Calculated properties

[vdW-DF] monoclinic Sc₅GaN₆ (scandium gallium nitride) (space group C2/m): calculated direct band gap = 0.582 eV
[r²SCAN] SnGe9 (space group Cm) (remark: doubtful: it includes the strain energy of another functional's geometry): formation energy = 0.03 eV atom⁻¹
[revPBE] tetragonal B₂S₂Te (space group I4₁md): calculated bandgap = 1.75 eV
[PBEsol] nickeline (nickel arsenide) (space group P6₃/mmc), (101̄0) in-plane biaxial strain of +2%, no out-of-plane cell relaxation: mean nearest-neighbour (NN) spacing = 2.446 Å, smallest first-neighbour distance of arsenic = 2.446 Å, longest As–neighbour distance in the first coordination sphere = 2.452 Å
[SevenNet-l3i5 (machine-learned potential)] CaCoO2 (space group P4/mmm), +1.6% uniaxial strain along [100]: ΔE vs. the undeformed cell = 0.551 meV/atom, uniaxial stress (+ tensile, − compressive) = 0.928 GPa
[PBEsol] monoclinic Nb₂TiVS₈ (niobium titanium vanadium sulfide) (space group C2/m): formation energy = -1.00 eV atom⁻¹
[PBEsol] hexagonal Li₆MnO₄ (lithium manganese oxide) (space group P6₃mc): net magnetization = 0.45 Bohr magnetons per atom
[PBE] InGe₂SbS₅, isolated sheet, under an in-plane biaxial strain of +2.4%: effective mass of electrons = 0.24 mₑ
[PBE] hexagonal Tb₂Fe₉Ni₃As₇ (terbium iron nickel arsenide) (space group P6̄): length of lattice vector a = 9.399 Å, c-axis lattice parameter = 3.769 Å
[GFN1-xTB (tight binding)] ZrTi3O8 (space group P1) (remark: doubtful: it relaxed to a cell whose proportions differ from the given one's by over 8%): volume = 11.3 Å³/atom
[r²SCAN] tetragonal ordered Zr₀.₅Ti₀.₅N (space group P4/mmm), under 3 GPa (remark: without LO-TO splitting): highest-frequency Γ mode without LO–TO splitting = 576 cm⁻¹
[SevenNet-0 (machine-learned potential)] orthorhombic TaNbO₅ (tantalum niobium oxide) (space group Pmc2₁), under uniaxial strain of -4.5% in the [100] direction: volume = 12.7 Å³/atom
[HSE06@PBE] tetragonal cesium lead bromide (space group I4/mcm) (remark: doubtful: the k-mesh, or the interpolation on it, may be too coarse): calculated direct band gap = 2.503 eV
[AM05] tetragonal La₂FeTiO₆ (lanthanum iron titanium oxide) (space group P4/mmm), under 6 GPa: DOS within ~0.2 eV of EF = 0.277 states/eV per atom, spin polarization near EF = -64.56 %, maximum local spin moment = 3.100 μ_B
[SevenNet-0 (machine-learned potential)] Zr2NbO6 (space group P-3m1): volume = 11.1 Å³/atom
[SCAN] hexagonal ZrSiC₂ (space group P6₃mc): calculated direct band gap = 0.926 eV